formula  case  functional  remark  barrier to migrate 10 Å from its lowest site [eV]
an extra In atom in densified amorphous SiO2  charge +1, mean over cells  r2SCAN+rVV10 on r2SCAN geometries  not checked against measurements; the glass is a bond-switching model  2.34
interstitial Rh in amorphous La2Si2O7  in charge state +1, mean value across supercells  HSE06 on r2SCAN geometries  not checked against measurements; a learned potential made the glass  2.32
interstitial In in amorphous La2O3  in charge state +1, mean value across supercells  PBEsol on r2SCAN geometries  not checked against measurements; a learned potential made the glass; a lower path may be missing; the glass settles at the lowest site, which raises the barrier  2.87
an extra Ag atom in porous organosilicate glass (SiCOH) with two methyl groups to three Si  charge +1, mean over cells  PBEsol on r2SCAN geometries  not checked against measurements; the glass is a bond-switching model; a lower path may be missing  0.75
added Ni atom in hydrogenated amorphous silicon carbide with 42% H (SiC:H)  in charge state 0, mean value across supercells  PBEsol on r2SCAN geometries  not checked against measurements; the glass is a bond-switching model  1.86
interstitial Zn in amorphous Y2O3  in charge state +2, mean value across supercells  DD-PBE0 on r2SCAN geometries  not checked against measurements; a learned potential made the glass; a lower path may be missing; the glass settles at the lowest site, which raises the barrier  3.50
Zn interstitial in a-SiBCN with 8% H  in charge state 0, mean value across supercells  DD-PBE0 on r2SCAN geometries  not checked against measurements; the glass is a bond-switching model; the guest binds to a flaw of the glass in some cells  3.36
extra rhodium atom in compacted amorphous SiO2  in charge state +1, mean value across supercells  PBEsol on r2SCAN geometries  not checked against measurements; the glass is a bond-switching model  0.91
an extra La atom in amorphous SiO2 with one OH group to six Si  charge +1, mean over cells  HSE06 on r2SCAN geometries  not checked against measurements; the glass is a bond-switching model; a saddle is unconfirmed; a lower path may be missing  4.58
interstitial K in amorphous CaMgSi2O6  in charge state 0, mean value across supercells  DD-PBE0 on r2SCAN geometries  not checked against measurements; a learned potential made the glass; charge or spin leaves the guest in some cells; an electronic state is unsure; a lower path may be missing  2.04
single Sb interstitial in amorphous sp² BN  in charge state 0, mean value across supercells  r2SCAN  not checked against measurements; the glass is a bond-switching model; the guest binds to a flaw of the glass in some cells; a lower path may be missing; the glass settles at the lowest site, which raises the barrier; may be too low, as a lower state was found  4.35
an extra Co atom in amorphous GeO2  charge +2, mean over cells  r2SCAN  not checked against measurements; a learned potential made the glass  1.37
an extra Co atom in amorphous HfAl2O5  charge +2, mean over cells  r2SCAN+rVV10 on r2SCAN geometries  not checked against measurements; a learned potential made the glass; a lower path may be missing  2.32
interstitial Ni in amorphous AlN  in charge state +1, mean value across supercells  r2SCAN+rVV10 on r2SCAN geometries  not checked against measurements; a learned potential made the glass; a lower path may be missing  2.54
interstitial Ag in amorphous In2O3  in charge state +2, mean value across supercells  r2SCAN  not checked against measurements; a learned potential made the glass; charge or spin leaves the guest in some cells  2.63
an extra La atom in amorphous ZrO2  charge +3, mean over cells  PBEsol on r2SCAN geometries  not checked against measurements; a learned potential made the glass; a lower path may be missing  5.59
excess Ag atom dissolved in OSG (SiCOH) with 1 methyl : 3 Si  in charge state +1, mean value across supercells  r2SCAN  not checked against measurements; the glass is a bond-switching model  0.52
one additional Ga atom in an amorphous SiO2 network carrying one OH group per six Si atoms  in charge state +1, mean value across supercells  DD-PBE0 on r2SCAN geometries  not checked against measurements; the glass is a bond-switching model; a lower path may be missing  1.26
interstitial Y in amorphous AlN  in charge state +1, mean value across supercells  DD-PBE0 on r2SCAN geometries  not checked against measurements; a learned potential made the glass; a lower path may be missing  4.37
interstitial Rh in amorphous Zr2Al2O7  in charge state +1, mean value across supercells  r2SCAN+rVV10 on r2SCAN geometries  not checked against measurements; a learned potential made the glass; an electronic state is unsure; a lower path may be missing  2.75
interstitial Na in amorphous Y2O3  in charge state +1, mean value across supercells  PBEsol on r2SCAN geometries  not checked against measurements; a learned potential made the glass; a lower path may be missing  3.16